Calculated properties

- hexagonal hafnium(0001)/trigonal BaMg2Sb2(0001): r2SCAN+rVV10 shortest distance across 2.85 Å, interface dipole 1.40 eV
- monolayer tungsten diselenide stacked on monolayer molybdenum trioxide: HSE06 with r2SCAN's spin-orbit shift (remark: unreliable, as it has next to no gap) calculated lower sheet's gap 3.04 eV
- RuAl(110) on TiC(001) (rock salt structure): r2SCAN+rVV10 work of separation 3.36 J/m², work of adhesion (at most twice the metal's surface energy) 3.36 J/m², contact angle 76.0 degrees, spacing 1.65 Å
- Pnma ZrPtGe(100) on P4/mmm CoPt(001): r2SCAN+rVV10 work of separation 4.64 J/m², shortest distance across 2.60 Å, contact potential -1.60 eV
- Fm-3m MnO(100) on R-3m CuFeO2(01-12): r2SCAN+rVV10 with HSE06 band edges valence offset (film less substrate) -0.545 eV, conduction offset (film less substrate) 0.749 eV
- gadolinium monosilicide contact to aluminum arsenide (110): r2SCAN interface energy -0.622 J/m²
- a-Al0.8Ga0.2O1.5/4H-SiC interface: r2SCAN with hybrid band edges (remark: a learned potential made the glass) hole barrier 2.97 eV
- junction between GaAs1−xPx (x = 0.875) and GaAs1−xPx (x = 0.25) grown on GaP(110): HSE06+SOC electron barrier from the first layer into the second -0.215 eV, hole barrier from the first layer into the second -0.495 eV, calculated first layer's gap 2.09 eV, calculated second layer's gap 1.38 eV